First-principles data

According to HSE06, CaAl$_2$O$_4$(010) surface [P2$_1$/m] (9.4-Å-thick slab) has an ionization potential of 6.4 eV. According to r2SCAN, SrMgH$_4$(010) surface [Cmc2$_1$] (13.3-Å-thick slab) has an ionization potential of 5.1 eV. According to PBEsol, HNiOCl(11$\bar{2}$0) surface [P6$_3$mc] (6.6-Å-thick slab) has an ionization potential of 6.0 eV. At the r2SCAN+D3(BJ) level, a sheet of ScTaS4 [P2/m] (2 layers) shows an ionization potential of 6.4 eV.